{"formula": "cyclo-C(CCH)CHCHCHCHCH_ads at the Mo(110) surface", "xc": "RPBE//rev-vdW-DF2", "remark": "the same calculation in rev-vdW-DF2 missed its lab check on binding energies", "G_ads (harmonic), 10 Pa, 200 °C [eV]": -2.10, "G_ads (harmonic), 10 Pa, 300 °C [eV]": -1.78, "G_ads (harmonic), 10 Pa, 400 °C [eV]": -1.47}